Computed values

When cobalt diffusion by exchange with a vacancy in ruthenium (Ru) [P63/mmc] (on the Ru sublattice, in a pair with one Ru vacancy) is calculated with PBEsol on r2SCAN geometries, the μ(Co) in the lowest-energy state is 0.0 μB. When Co replacing Zn at the I2 fault, (0001) plane, in zinc oxide (ZnO) [P63mc] (charge state 0) is calculated with r2SCAN, the local magnetic moment on Co in the site adjacent to the fault plane is 2.60 μB and the local magnetic moment on Co in the bulk-like region away from the fault is 2.61 μB.